Calculations on the Si(NH2)F2-NHSiH3 + H3PO4 reaction in water (Si–N bond breaking, silicon nitride cluster model) (3 additional explicit water molecules, 1 M etchant, associative pathway, not the lowest path found) with ωB97M-V/SMD//B3LYP-D4 (remark: this method missed its lab check; the vibrations don't confirm a saddle; ωB97M-V's Si-N barriers are far below those from measured etch rates) yield a Gibbs free energy of activation ΔG‡ at 25 °C for the greatest climb from the reactants or any previously reached minimum of 40.9 kJ mol⁻¹.